- ZnMg2O3 (space group P-3m1, no. 164), point defect Cl_O (next to 3 Mg and 3 Zn), sublattice concentration 1/12: r2SCAN (remark: doubtful) net magnetic moment of the simulation cell (spin only) 0.124 μB, largest local spin magnetic moment μ_spin 0.018 μB
- Cs2Se (space group Pnma), neutral H interstitial, 24-atom cell: PBEsol net magnetic moment of the simulation cell (spin only) 1 μB, largest local spin magnetic moment μ_spin 0.185 μB
- SnZrGeSiO8 (space group Pm, no. 6), point defect N_O (next to 2 Ge and 1 Sn), 6.25% N doping: PBEsol net magnetic moment of the simulation cell (spin only) 1 μB, largest local spin magnetic moment μ_spin 0.625 μB
- Bi2ScLiO7 (space group C2, no. 5), point defect N_O (site 3 of 4), 14.3% N doping: PBE net magnetic moment of the simulation cell (spin only) 1 μB, largest local spin magnetic moment μ_spin 0.674 μB
- ordered W0.75Mo0.25O3 (space group Cm, no. 8), point defect N_O (site 6 of 7), 4.17% N doping: PBEsol net magnetic moment of the simulation cell (spin only) 1 μB, largest local spin magnetic moment μ_spin 0.408 μB
- Li2S (space group Immm, no. 71), neutral point defect V_Li, biaxial ε_∥ = +3.6% on (110), 24 atoms/cell: PBE (remark: doubtful) net magnetic moment of the simulation cell (spin only) 0.327 μB, largest local spin magnetic moment μ_spin 0.045 μB
- alpha-Ge3N4, point defect C_N (site 1 of 4), sublattice concentration 1/16: PBEsol net magnetic moment of the simulation cell (spin only) 1 μB, largest local spin magnetic moment μ_spin 0.426 μB
- InS, point defect I_S in a sheet, sublattice concentration 1/18: PBE+D3(BJ) (remark: doubtful) net magnetic moment of the simulation cell (spin only) 0.351 μB, largest local spin magnetic moment μ_spin 0.012 μB